Computed values

hydroxylated (-111) face of monoclinic-phase HfO2 bearing 2.3 terminal and 2.3 bridging OH groups per square nanometer, surface Hf atom (bonded to 6 O, and to F of the adsorbate; 1.9 Å below the adsorbate-free surface's top heavy atom) beside intact adsorbed hexafluoroacetylacetone (enol), adsorbed at a surface density of 0.76 × 10¹⁴ per cm²; r²SCAN on r²SCAN+rVV10 geometries (remark: at best metastable, as a reacted form is lower; a bond of the surface opens); Bader charge on Hf in the ground state: 2.65 e; Bader charge of Hf with the core hole (hole charge included): 2.79 e